Computed values

compound & space group & case & theory & remark & result \\
\hline
LiBS$_{2}$ & R3m, No. 160 & at 4 GPa & DFT (PBE) & - & volume 15 Å³ per atom \\
CaCdO$_{2}$ & P4/mmm, No. 123 & - & PW91+U & - & density of states at the Fermi level 0.098 states/eV per atom \\
cubic CdAu2Pr & Fm-3m & (001)-plane biaxial strain: +2.25% & DFT (PBEsol) & not the ground state & density of states within about 0.2 eV of the Fermi level 2.625 states/eV per atom; mean Fermi velocity 1.373 10⁵ m/s; spin polarisation near the Fermi level 75.71 %; largest spin moment on one atom 1.981 μB; energy relative to the unstrained cell 2.979 meV/atom; mean in-plane stress, positive in tension 1.744 GPa \\
W$_{2}$SSe$_{3}$ & P3m1, No. 156 & +1.5% uniaxial strain along [1-100], other dimensions held & hybrid DFT (HSE06) & - & calculated band gap 1.3 eV \\
zincblende InP & - & -2.25% uniaxial strain along [110] & DFT (r2SCAN) & - & lowest optical phonon at the zone centre (negative if imaginary) 296.3 cm⁻¹ \\
Co$_{2}$Pd & P$\bar{3}$m1, No. 164 & +0.75% uniaxial strain along [0001] & DFT-LDA & - & density of states within about 0.2 eV of the Fermi level 0.929 states/eV per atom; mean Fermi velocity 3.572 10⁵ m/s; spin polarisation near the Fermi level -59.75 %; largest spin moment on one atom 1.783 μB \\
Si$_{2}$GeO$_{6}$ & C2, No. 5 & +2.25% biaxial strain in the (001) plane & DFT (PBEsol) & - & electron effective mass 0.53 electron masses \\
Ba$_{2}$ZrTiO$_{6}$ & Fm$\bar{3}$m, No. 225 & - & DFT (PBE) & - & static dielectric constant 394 \\
Hf2Ta2TiSe10 & P3m1 & - & rev-vdW-DF2 & - & lattice constant a 3.587 Å; lattice constant c 30.79 Å; density 7.533 g/cm³; mean distance to the nearest neighbour 2.623 Å \\
Li2TaNbO6 & C2/c & - & DFT (PBE) & doubtful & electron effective mass 3.01 electron masses \\
Sc4Se3Te3 & Cm & - & PBE+D3(BJ) & - & volume 23 Å³ per atom \\
SrCaVO4 & I4mm & -2.4% uniaxial strain along [001] & DFT (PBE) & - & calculated band gap 0.0 eV \\
LaVRe2Si & C2/m & - & DFT (PBE) & - & magnetic moment 0.0 μB per atom \\
TaMo$_{6}$ & Fmmm, No. 69 & +1% uniaxial strain along [010] & EAM (force field) & - & volume 16 Å³ per atom \\
Sb$_{2}$S$_{3}$ & R$\bar{3}$m, No. 166 & -1% biaxial strain in the (0001) plane & PBE+D3(BJ) & doubtful & lattice constant c 27.49 Å; strain normal to the (0001) plane 1.195 % \\
TaSiC$_{2}$ & P3m1, No. 156 & - & DFT (r2SCAN) & - & formation energy -0.1 eV per atom \\
LaInSb & I41md & - & revPBE & - & formation energy -0.6 eV per atom \\
GeSi3O8 & C2 & at 4 GPa & DFT (PBEsol) & without LO-TO splitting & highest zone-center phonon 1118 cm⁻¹ \\
In$_{4}$AsSb$_{3}$ & P$\bar{4}$m2, No. 115 & - & DFT (PBEsol) & - & lowest optical phonon at the zone centre (negative if imaginary) 36.15 cm⁻¹ \\
MoVS$_{2}$Se$_{2}$ & P$\bar{6}$m2, No. 187 & +1.5% biaxial strain in the (0001) plane, other dimensions held & PBE+rVV10L & - & magnetic moment 0.1 μB per atom \\
GaAl$_{2}$SbAs$_{2}$ & P3m1, No. 156 & - & hybrid DFT (HSE06) & - & calculated band gap 0.7 eV \\
InPbSi & P6$_{3}$/mmc, No. 194 & - & DFT-LDA & - & density of states within about 0.2 eV of the Fermi level 0.459 states/eV per atom \\
HgZn$_{4}$Te$_{5}$ & I$\bar{4}$m2, No. 119 & - & SevenNet-l3i5 (machine-learned potential) & - & volume 31 Å³ per atom \\
Mo$_{7}$RuN$_{8}$ & P$\bar{3}$m1, No. 164 & - & DFT (PBEsol) & - & density of states within about 0.4 eV of the Fermi level 0.483 states/eV per atom \\